crystal & space group & case & functional & remark & result \\
\hline
CdSnZn2O4 & Imm2 & - & mBJ & - & m$_{h}$* (harmonic average over directions) 0.501 m₀ \\
ordered Ge$_{0.3}$Si$_{0.7}$ & Imm2, #44 & (001) in-plane biaxial strain of -1.5% & DFT (r2SCAN) & - & m$_{h}$* (harmonic average over directions) 0.184 m₀; strain energy per atom 5.180 meV per atom; avg. in-plane stress (+ = tension) -2.713 GPa \\
CdZn$_{4}$SSe$_{4}$ & Imm2, #44 & strained +1.2% in shear between [001] and [100] & DFT (PBEsol) & - & m$_{h}$* (harmonic average over directions) 0.236 m₀; strain energy per atom 0.365 meV per atom; τ 0.432 GPa \\
HfZrTi2O8 & Pm & +2% uniaxial strain along [001], other dimensions held & DFT (PBEsol) & doubtful & m$_{h}$* (harmonic average over directions) 2.829 m₀ \\
Mg$_{3}$Zn$_{3}$Al$_{4}$N$_{8}$ & C2, #5 & - & DFT (PBEsol) & doubtful & m$_{h}$* (harmonic average over directions) 1.153 m₀ \\
ScInO3 & R32 & - & DFT (PBEsol) & - & m$_{h}$* (harmonic average over directions) 1.363 m₀ \\
SnGeSe2 & Pmc21 & -1% uniaxial strain along [100] & DFT-LDA & - & m$_{h}$* (harmonic average over directions) 0.319 m₀ \\
cubic aluminum phosphide & - & ε = +3.6% along [110], all other strain components zero & DFT (r2SCAN) & - & m$_{h}$* (harmonic average over directions) 0.358 m₀; strain energy per atom 13.35 meV per atom; σ (uniaxial, tension positive) 5.626 GPa \\
tetragonal lead titanate & - & (001) in-plane biaxial strain of +1.5% & DFT (PBE) & doubtful: it relaxed to a cell whose proportions differ from the given one's by over 8% & m$_{h}$* (harmonic average over directions) 0.592 m₀; strain energy per atom 3.004 meV per atom; avg. in-plane stress (+ = tension) 2.142 GPa \\
SnHfO4 & P-421m & +1.5% uniaxial strain along [110] & DFT (PBEsol) & - & m$_{h}$* (harmonic average over directions) 1.708 m₀; strain energy per atom 2.827 meV per atom; σ (uniaxial, tension positive) 5.174 GPa \\
TiGe$_{3}$O$_{8}$ & C2/m, #12 & (010) in-plane biaxial strain of -1% & r2SCAN+rVV10 & - & m$_{h}$* (harmonic average over directions) 1.394 m₀ \\
ordered ZnS$_{0.8}$Se$_{0.2}$ & I$\bar{4}$m2, #119 & - & PBEsol+D3(BJ) & - & m$_{h}$* (harmonic average over directions) 0.381 m₀ \\